{"formula": "first intermediate in the aqueous cleavage of the Sc-O bond of Sc(OH)2(H2O)-OSi(OH)3 (a cluster model of a silicate of Sc) by H3PO4", "case": "3 further explicit waters, etchant at 1 mol/L, a path on which the metal first binds the new group; at this point: with the bond whole and a new group other than water on the metal", "xc": "B3LYP-D4/C-PCM", "Sc–O distance to the leaving group [Å]": 1.949}